LaBi2RuO8 (Cmmm, No. 65) was studied in DFT-r2SCAN, where its formation energy per atom equals -1.55 eV/atom.

Within r²SCAN+U, barium manganese niobate (Ba3MnNb2O9) (P-3m1, No. 164) is found to have a DOS effective mass m_d* of the conduction band of 1.6 m₀, an electron effective density of states (Nc) at room temperature of 5.1e+19 cm^-3, a spacing of the two lowest conduction bands in the spin channel of the CBM of 0.09 eV, a hole effective mass of 1.6 m₀, a m*_DOS,h of 4.6 m₀ and a VB effective density of states at room temperature of 2.5e+20 cm^-3.

Mg6Pd2Au (P42/mnm, No. 136) was studied in DFT-r2SCAN (remark: metallic, and in good metals electrons carry most of the heat), where its Pugh's ratio B/G equals 2.26, its longitudinal sound velocity equals 4.39 km s⁻¹, its transverse wave speed c_T equals 2.31 km s⁻¹, its average acoustic velocity equals 2.59 km s⁻¹, its Debye temperature equals 294 K and its minimum lattice thermal conductivity κ_min equals 0.73 W/m-K.

The 119Sn Mössbauer spectrum of Sr3MgSn3 (C2/m) was studied in DFT-r2SCAN, where its mean isomer shift δ with respect to CaSnO3 or SnO2 equals 1.93 mm/s.

Within r²SCAN with spin–orbit coupling, C14H10HgN6S2 (C2/c) is found to have a spin splitting ΔE_VB of 0.00 meV, an α (VB spin splitting) of 0.00 eV Å, a conduction-band spin splitting Δ_c of 0.00 meV and a spin-splitting parameter α of the conduction band of 0.00 eV Å.

Within DFT-r2SCAN, CaYSc2Se4 (P2/m, No. 10) is found to have a visible light transmission (VLT) through a 10 nm film of 82 %, a bandwidth of hyperbolic dispersion of 0.00 eV and a mean interband ε″ (800–2500 nm) of 10.

Sr2CaAl2Sb4 (C2/m, No. 12) was studied in r²SCAN+rVV10, where its principal EFG component V_zz at the Sr site equals 1.05 ×10²¹ V/m², its η_Q(Sr) equals 0.25, its magnitude of C_Q(Sr) equals 7.73 MHz, its maximum strontium nuclear quadrupole resonance (NQR) frequency equals 1.28 MHz, its principal EFG component V_zz at the Ca site equals 2.59 ×10²¹ V/m² and its η_Q(Ca) equals 0.11.

Within r²SCAN+rVV10, Sr5Al2As6 (Pbam, No. 55) is found to have a mean Bader charge on strontium atoms of 1.41 e, a mean Bader charge on aluminum atoms of 1.83 e and a mean Bader charge on arsenic atoms of -1.79 e.

Within DFT-r2SCAN, MnGeO (P1) is found to have a largest local spin moment inside an integration sphere of 3.75 μB.

Na3Tl3CaCl8 (R-3m) was studied in r²SCAN+rVV10 shifted to the HSE06 gap, where its refractive index at 589 nm (E ⊥ c) equals 1.83 and its index of refraction for c-polarized light (589 nm) equals 1.89.

Within r²SCAN+U, BiCr(PO4)2 (P-3m1, No. 164) is found to have a largest local spin moment inside an integration sphere of 2.41 μB.

TlSbP2S6 (P21, No. 4) was studied in r²SCAN+rVV10, where its elastic stiffness C44 equals 18.1 GPa, its elastic stiffness C55 equals 14.2 GPa, its elastic stiffness C66 equals 11.4 GPa, its elastic stiffness C15 equals 2.5 GPa, its elastic stiffness C25 equals 0.0 GPa and its elastic stiffness C35 equals 3.5 GPa.

Within DFT-r2SCAN, Ba2MgAl3Ge4 (P-4m2, No. 115) is found to have an absorption cross section per unit volume of a small sphere in water from 400 to 700 nm of 11 μm²/μm³ and an absorption cross section per unit volume of a small sphere in water from 700 to 1350 nm of 6.7 μm²/μm³.

Within DFT-HSE06, K2AgU2Se6 (C2/m) is found to have a calculated E_g of 0.47 eV.

Within r²SCAN+rVV10, CsLaS2 (R-3m) is found to have a modulus of elasticity in shear of 22.7 GPa, an E of 57.7 GPa, a Poisson's ratio σ of 0.27, a ρ_calc of 4.32 g cm⁻³, a bulk modulus of 41.7 GPa and an elastic anisotropy index Aᵁ of 0.63.

Within DFT-r2SCAN, Hf2Rh5Sb (Pbam) is found to have a solar absorptance of an opaque sample of 45 %, a visible light transmission (VLT) through a 10 nm film of 17 %, a bandwidth of hyperbolic dispersion of 0.00 eV and a mean interband ε″ (800–2500 nm) of 33.

Within DFT-r2SCAN, HfZr2Pd9 (P4/mmm, No. 123) is found to have a L* value of 83, an a* of -1, a b* value of -5 and a chroma C* of 5.

K3CeNb2O8 (P-3m1, No. 164) was studied in r²SCAN+U, where its calculated E_g equals 1.77 eV.

Within DFT-r2SCAN, NiAuZn (I4mm) is found to have a Ni 3d partial density of states at the Fermi level per eV per Ni atom of 0.55, an Au 5d partial density of states at the Fermi level per eV per Au atom of 0.087 and a Zn 3d partial density of states at the Fermi level per eV per Zn atom of 0.009.

MgInTiS4 (Imma) was studied in DFT-r2SCAN, where its cell volume per atom equals 21.3 Å^3/atom.

MgIn14Bi (Amm2, No. 38) was studied in DFT-r2SCAN, where its cell volume per atom equals 26.5 Å^3/atom.

MnNiRhGe (I-4m2) was studied in DFT-r2SCAN, where its ω_p equals 5.33 eV, its v_F,rms equals 6.10 ×10⁵ m/s, its ρ_0λ product equals 11.4 ×10⁻¹⁶ Ω m², its ω_p,min equals 4.20 eV, its Drude plasma energy (maximum over directions) equals 7.07 eV and its best-axis ρλ equals 6.27 ×10⁻¹⁶ Ω m².

Within DFT-r2SCAN, Sc6Ni5Ge (Immm) is found to have a number of electrons in occupied 4p states per Ge atom of 3.4 and a germanium 4p band centre (filled states only, Fermi level at zero) of -3.01 eV.

Within r²SCAN+rVV10, GeIrTe4 (C2/m, No. 12) is found to have an ε_2^inter(0.5 eV) of 30, an ε_2^inter(0.75 eV) of 26, an ε_2^inter(1 eV) of 28, an ε_2^inter(1.25 eV) of 29, an ε_2^inter(1.5 eV) of 29 and an ε_2^inter(2 eV) of 23.

WPd5Au4 (P4/mmm, No. 123) was studied in DFT-r2SCAN, where its ε′(633 nm) equals -9.8 and its imaginary part of the dielectric function at 633 nm equals 18.

ThRhSiH (P4/nmm, No. 129) was studied in DFT-r2SCAN, where its reflectance at a wavelength of 450 nm equals 48 %, its reflectance at a wavelength of 550 nm equals 47 %, its reflectance at a wavelength of 633 nm equals 48 % and its reflectance at a wavelength of 650 nm equals 47 %.

K3ZrS3 (C2/m) was studied in r²SCAN+rVV10 shifted to the HSE06 gap, where its static refractive index n(0) equals 2.20, its electronic dielectric constant equals 4.85, its real refractive index (589 nm) equals 2.00, its long-wavelength refractive-index anisotropy equals 0.482, its birefringence Δn at 589 nm equals 0.840 and its direct absorption edge (α = 1 μm⁻¹) equals 1.17 eV.

Cr4SnTe8 (R-3m, No. 166) was studied in r²SCAN+rVV10, where its modulus of elasticity in shear equals 17.9 GPa, its E equals 45.7 GPa, its Poisson's ratio σ equals 0.27, its ρ_calc equals 5.99 g cm⁻³, its bulk modulus equals 31.6 GPa and its elastic anisotropy index Aᵁ equals 1.2.

C10H18O4S2 (P21/c, No. 14) was studied in r²SCAN+rVV10, where its formation energy per atom equals -0.25 eV/atom.

Within DFT-r2SCAN, BaFeCoAs2 (I-4m2, No. 119) is found to have a number of electrons in occupied 4s states per As atom of 1.7, an arsenic 4s band centre (filled states only, Fermi level at zero) of -11.56 eV, a number of electrons in occupied 4p states per As atom of 4.3 and an arsenic 4p band centre (filled states only, Fermi level at zero) of -3.61 eV.

Sc4C2SbTe (P-6m2, No. 187) was studied in DFT-r2SCAN, where its average volume of scandium atoms by Bader partitioning equals 10.6 Å3, its average volume of carbon atoms by Bader partitioning equals 19.1 Å3, its average volume of antimony atoms by Bader partitioning equals 33.0 Å3 and its average volume of tellurium atoms by Bader partitioning equals 31.1 Å3.

Y8PdAg2 (C2/m, No. 12) was studied in DFT-r2SCAN, where its cell volume per atom equals 27.6 Å^3/atom.